Calculated properties

Formula  Space group  Theory  Atomic volume [Å^3/atom]
ordered Mg$_{0.2}$Cd$_{0.8}$S$_{0.6}$Se$_{0.4}$  C2/m  r²SCAN  20.9